Calculations on the nearest metal to an H on metal at interstitial H (charge -1) in a-InGaZnO (In:Ga:Zn = 3:2:1) with LAK ΔSCF on r²SCAN geometries (remark: not checked against measurements; a learned potential made the glass; without the cell's charged background, about 0.2 eV higher per unit of positive charge; some sites include a lasting rearrangement of the glass; most sites probably have a lower form) yield a Ga 2p binding energy minus its mean value in the defect-free film (averaged over 9 Ga sites) of -0.19 eV, a ΔEB(Ga 2p) relative to the Ga average in the defect-free film (minimum of 9 Ga sites) of -0.39 eV, a highest gallium 2p binding-energy shift among the 9 sites occupied by gallium, with that element's mean in the defect-free film taken as zero of 0.08 eV, a Ga 2p XPS binding energy shift from the gallium average of the defect-free film, mean of the 3 sites coordinated to 3 O and 1 H of -0.09 eV, a Ga 2p XPS binding energy shift from the gallium average of the defect-free film, mean of the 4 sites coordinated to 4 O and 1 H of -0.19 eV and a Zn 2p binding energy minus its mean value in the defect-free film (averaged over 7 Zn sites) of -0.15 eV. Calculations on the reaction Cu(hfac)2(g) + 3 (CH3)3CNH2(g) → Cu(s) + Hhfac(g) + 3 CH3C(CH2)CH3(g) + 3 HCN(g) + 2 CO(g) + 6 HF(g) (Hhfac: hexafluoroacetylacetone (enol), hfac: hexafluoroacetylacetonate) with ωB97M-V with measured sublimation enthalpies (remark: this method missed its lab check) yield a ΔHr at 298 K of 4.89 eV. With HSE06 on r²SCAN geometries, we obtain for an O atom (bonded to 1 Ga and 3 Zn at 1.91 to 2.08 Å) in a-InGaZnO (In:Ga:Zn = 1:2:1) (defect-free, quenched sample 5) (remark: such values missed their lab check; a learned potential made the glass) a ¹⁷O QCC (C_Q) of 1.40 MHz. Calculations on a free-standing (001) slab of monoclinic (P21/c) ZrO2 with 6 cation layers (2×1 cell, bare, doped with 2 Ga for Zr and 1 O vacancy per 54 Å² cell, dopants in the second cation layer) with PBEsol on r²SCAN+rVV10 geometries (remark: not checked against measurements; the doped film is only metastable) yield a dopant solution energy per Ga atom, β-Ga2O3 consumed and monoclinic ZrO2 released of 0.622 eV per Ga and a vacuum-level step change ΔΔE_vac (doped minus undoped, dopant side minus opposite side) of 0.33 eV.